First-principles data

Compound & Space group & System & Method & Result \\
\hline
tetragonal TiSiP & P4/nmm & - & r2SCAN meta-GGA & formation energy per atom -0.70 eV atom⁻¹ \\
CuMnO(SO4) & C2/m & - & r2SCAN meta-GGA & largest site-resolved magnetic moment 3.95 Bohr magnetons; magnetization 0.45 T; energy change from FM to the most stable non-FM ordering 6 meV per magnetic atom \\
Ru4SbTe7 & Pm & - & vdW-DF-cx & calculated band-gap energy 0.00 eV \\
hexagonal potassium hexafluorotantalate(V) & P6$_3$/mmc & - & r2SCAN meta-GGA & formation energy per atom -3.50 eV atom⁻¹ \\
rhombohedral ZrW$_4$C$_5$ & R$\bar{3}$m & - & DFT (PBE) & atomic volume 10.9 Å³/atom \\
cubic Nb$_6$TcAu & Pm$\bar{3}$ & - & r2SCAN meta-GGA & formation energy per atom -0.17 eV atom⁻¹ \\
FeCr2Cl6 & Pnnm & - & r²SCAN+U & maximum spin polarization of the current over all directions 0.0 %; maximum altermagnetic splitting ΔE$_{max}$ 0.00 eV; avg. altermagnetic splitting ΔE$_{avg}$ 0.000 eV; energy gain of the most stable altermagnetic configuration over the lowest non-altermagnetic one -7.0 meV per magnetic atom \\
SrMn2Si2 & I4/mmm & double counting: fixed, kelvin: 600 & PBEsol+DMFT at 600 K with a fixed double counting & magnetic-ion share of the DMFT DOS at the gap edge where that share is smaller (0 if gapless or if a wide band sets the gap) 0.0 % \\